Calculated properties

[r²SCAN] Y8C3Se4S (space group R-3m): Re εr at 633 nm wavelength = 8.2, imaginary part of the dielectric function at 633 nm = 6.0
[r²SCAN] Mg4Au2Ge (space group R-3m): Re εr at 633 nm wavelength = -12, imaginary part of the dielectric function at 633 nm = 27
[r²SCAN] SrAg4In (space group F-43m): Re εr at 633 nm wavelength = -15, imaginary part of the dielectric function at 633 nm = 26
[r²SCAN] ScPt7P2 (space group I4/mmm): Re εr at 633 nm wavelength = 6.5, imaginary part of the dielectric function at 633 nm = 27